AlIn3Se4 (Cm, #8) was studied in HSE06+D3(BJ), where its calculated band gap equals 1.50 eV. Within hybrid DFT (HSE06), the (001) face of Au8V (I4/mmm, #139) (8.0 Å thick layer) (remark: not the ground state) is found to have a calculated band gap of 0.00 eV.